Calculated properties

* adsorbate-free Ir (111) facet, surface Ir atom (bonded to 9 Ir, and to W of the adsorbate; 0.3 Å above the adsorbate-free surface's top heavy atom) beside the adsorbed product of the step WF6 → WF5* + F*, coverage 0.98 per nm²: r2SCAN+rVV10 (remark: the product may have lower forms) minimum bond distance r$_{min}$(Ir–Ir) 2.71 Å, max. Ir-Ir bond distance 2.90 Å, surface–adsorbate Ir–W bond length 2.39 Å